CuSnSb2(110) surface [#122], 4.3 Å thin film by r2SCAN+SOC → surface energy 0.49 J/m2
Cu2Ni3Sn2(010) surface [#8], 3.9 Å thin film by HSE (remark: doubtful: it includes the strain energy of another functional's geometry) → surface energy 1.12 J/m2